F8 Fe2 Mn1 (space group I-42m), (101) surface plane, thickness t = 8.7 Å
functional: HSE06
remark: not the ground state
surface energy: 0.44 J m-2

La2 Mg1 O6 Zr1 (space group P2₁/c), (010) surface plane, thickness t = 5.8 Å
functional: MACE-MPA-0 (machine-learned potential)
surface energy: 0.97 J m-2